Calculated properties

Task: estimate the r2SCAN+rVV10//rev-vdW-DF2 result for the reaction Ru(chd)(CO)3* + O* → Ru(chd)(CO)2* + CO2* on Ru(10-11) (chd: 1,3-cyclohexadiene) (remark: the same calculation in rev-vdW-DF2 missed its lab check; only an estimate, as no saddle converged).
Answer: activation barrier from the separately adsorbed reactants 1.73 eV

Task: estimate the rev-vdW-DF2 result for the Langmuir–Hinshelwood step cyclo[CCH(O)CHCH2CHCH](a) + O(a) → cyclo[CCH(O)CHCHCHCH](a) + OH(a) over Ir(211) (remark: this method missed its lab check).
Answer: activation barrier from the separately adsorbed reactants 1.35 eV

Task: estimate the optB88-vdW//rev-vdW-DF2 result for the conversion of adsorbed CH2CH(C)O and adsorbed oxygen into adsorbed CHCH(C)O and adsorbed OH on Mo(111) (remark: the same calculation in rev-vdW-DF2 missed its lab check).
Answer: activation barrier from the separately adsorbed reactants 1.58 eV

Task: estimate the RPBE//rev-vdW-DF2 result for Al(CH3)2Cl* + IrF6* → Al(CH3)2ClF* + IrF5* on IrAl(110) (Al/Ir termination) (remark: the surface itself rearranges; further bonds break past the saddle).
Answer: activation barrier from the separately adsorbed reactants 0.26 eV